Simulation summary

Within RPBE, substitutional Ni on the Al site in Mo3Al in Pm-3n (remark: not checked against measurements) is found to have a defect formation energy relative to the lowest-energy Ni site at the Mo-rich limit where a native defect becomes spontaneous of 0.00 eV, a defect formation energy relative to the lowest-energy Ni site at the Al-rich limit where a native defect becomes spontaneous of 0.85 eV and a ΔE_f relative to the most stable Ni site (midpoint chemical potentials) of 0.00 eV.

A surface O atom (bonded to 3 Al, and to Si of the adsorbate; 0.2 Å below the adsorbate-free surface's top heavy atom) beside reacted SiH2Cl2 (split into SiH2 (on O) and 2 × Cl (on Al)) on bare alpha-Al2O3 (0001) (coverage 0.73 per nm²) was studied in r2SCAN ΔSCF on r2SCAN+rVV10 geometries (remark: its lab check passed, but had no case like this; other products may be lower), where its BE(O 1s) relative to E_vac of the surface prior to adsorption (single-line experimental calibration) equals 536.21 eV, its O 1s CLS relative to the substrate component equals 0.87 eV, its initial-state term of ΔE_B(O 1s) relative to the substrate line equals 0.70 eV and its screening component of the substrate-referenced oxygen 1s binding-energy shift equals 0.17 eV.

An O atom (in C2H6GaO3; bonded to 2 O) of the adsorbed product of the step O-GaMe2* + O3 → O-GaMe(CH2-OOOH)* (earlier: GaMe3 binds at O-H and loses Me as CH4) on α-cristobalite SiO2(101) surface with 4.9 single silanol groups per nm² (coverage 0.61 per nm²) was studied in PBEsol ΔSCF on r2SCAN+rVV10 geometries (remark: its lab check passed, but had no case like this; the product may have lower forms; less sure, as electrons probably drifted into a level that the hole pulls down), where its BE(O 1s) relative to E_vac of the surface prior to adsorption (single-line experimental calibration) equals 540.30 eV and its O 1s CLS relative to the substrate component equals 2.36 eV.

Within LAK on r2SCAN geometries, a Ga atom (bonded to 4 O at 1.80 to 1.88 Å) in amorphous In-Ga-Zn-O (In:Ga:Zn = 1:1:2) (defect-free, quenched sample 1) (remark: such values missed their lab check; a learned potential made the glass) is found to have a nuclear quadrupole coupling constant C_Q of ⁷¹Ga of 19.7 MHz.

Within PBE0-D3(BJ), the gas-phase reaction SbCl2I → SbCl2 + I is found to have a bond dissociation enthalpy at 298 K of 212.8 kJ mol⁻¹ and a ΔrS(298 K, 1 bar) of 125 J/(mol K).

e⁻ + CH2ClCH2Cl → [CH2Cl]⁻ + CH2Cl (DEA, gas phase) (parent molecule: 1,2-dichloroethane) was studied in ωB97M-V//ωB97X-D3(BJ) (remark: not checked against measurements), where its thermodynamic threshold energy at 0 K equals 3.01 eV.

Al2Ti in Cmmm (with the a axis shorter than b) was studied in DFT-HSE06 (remark: not checked against measurements), where its spin-summed Fermi surface area equals 16.3 Å⁻², its average carrier speed at the Fermi level equals 6.45 ×10⁵ m/s and its density of states at the Fermi level equals 0.268 states/(eV atom).

a free-standing (0001) film of 5 cation layers cut from wurtzite (P63mc) ZnO (bare, faces named by its polarization as cut) was studied in r2SCAN+rVV10 (remark: not checked against measurements; the film left that phase as it relaxed, and what it became depends on the search), where its mean cation–anion bond length in cation layer 1 (numbered from the positively polarized face) equals 1.873 Å, its mean cation–anion bond length in cation layer 2 (numbered from the positively polarized face) equals 1.874 Å, its mean cation–anion bond length in cation layer 3 (numbered from the positively polarized face) equals 1.875 Å, its mean cation–anion bond length in cation layer 4 (numbered from the positively polarized face) equals 1.874 Å and its mean cation–anion bond length in cation layer 5 (numbered from the positively polarized face) equals 1.873 Å.

wurtzite Al0.75Sc0.25N containing 16.7 at.% yttrium relative to total cations ((0001) film at -3% biaxial strain, one quasi-random Al28Sc12Y8N48 cell, uniform polarization reversal through the layered hexagonal structure) was studied in r2SCAN+rVV10 (remark: not checked against measurements), where its activation barrier for ferroelectric switching equals 422.1 meV per formula unit and its energy of the switched state referenced to the as-built state, dopants staying on the same sites equals -3.0 meV per formula unit.

one Nb atom on free-standing pristine monolayer 1T-TiS2 was studied in HSE06+rVV10 on r2SCAN+rVV10 geometries (remark: the same calculation in r2SCAN+rVV10 missed its lab check), where its transition-state energy for penetration relative to the free atom equals -4.44 eV.

Within transition-state theory on rev-vdW-DF2//r2SCAN+rVV10 (no better than guessing on published processes), the initial uptake of HfCl4 after the inhibitor benzenethiol (100 Pa; a layer with a one-molecule gap in each cell wherever it stays) on bare W(110) vs. a-SiO2 (4.1 OH/nm²) (precursor at 10 Pa) (remark: this method missed its lab check on sticking probabilities; first steps on ideal surfaces, not a film's selectivity; one patch of a glass that a learned potential made; the slab has a lower form; this approach missed its lab check on selectivity; uptake on W(110) may be too high) is found to have a log10(R_W(110)/R_SiO2) for uptake at 150 °C of 0.1, a log10(R_W(110)/R_SiO2) for uptake at 250 °C of 0.4 and a log10(R_W(110)/R_SiO2) for uptake at 350 °C of 1.0.

Within RPBE on rescaled r2SCAN geometries, RhAl in Pm-3m is found to have a bulk electronic density of states at E_F of 0.254 states/(eV atom).

Within ωB97X-D3(BJ), the transition state of the gas-phase reaction Ru(C2H5)Cp(CO)2 + Si(OH)4 → Ru(OSi(OH)3)(C2H5)(CO)2 + CpH (singlet path; second reactant: a molecular model of a silanol, in a model with no Si-H; surface modeled: silica) (remark: another of the model's groups binds in the highest saddle, which may lie too low) is found to have a Ru-C distance (breaking bond) of 2.57 Å, a bond order (Mayer) of the Ru–C bond undergoing cleavage of 0.59, a H-O distance (breaking bond) of 1.23 Å, a bond order (Mayer) of the H–O bond undergoing cleavage of 0.39, a Ru···O separation in the nascent bond of 2.15 Å and a Mayer bond order (MBO) of the Ru–O bond being formed of 0.35.

the reaction AlF2I* → AlF2* + I* on Al-terminated γ-TiAl(110) was studied in r2SCAN+rVV10//rev-vdW-DF2 (remark: the same calculation in rev-vdW-DF2 missed its lab check; the slab's lower magnetic state isn't used; the top lies below the separated reactants or products), where its activation barrier relative to the adsorbed reactant equals 0.30 eV and its transition-state energy referenced to the vapor-phase reactant equals -2.25 eV.

C2H6/β-Si3N4(0001) with 6.0 F nm⁻² and 6.0 NH nm⁻² (coverage 0.67 per nm², intact) was studied in ωB97M-V//r2SCAN+rVV10 (remark: not checked against measurements), where its adsorption energy, defined as E(adsorbate/surface) − E(surface) − E(free adsorbate) equals -0.30 eV.

An O atom (bonded to 1 In, 1 Ga and 1 Zn; 3.72 Å from the defect) at an O vacancy (charge 0; the missing O was bonded to 1 Ga and 2 Zn; nearest metals Ga at 1.6 Å, Zn at 1.7 Å, Zn at 2.1 Å, Zn at 2.9 Å and Ga at 3.0 Å) in low-density amorphous InGaZnO4 (5.24 g/cm³) was studied in HSE06 on r2SCAN geometries (remark: such values missed their lab check; a learned potential made the glass; includes a lasting rearrangement of the glass), where its electric quadrupole coupling constant C_Q of the O-17 nucleus equals 5.43 MHz.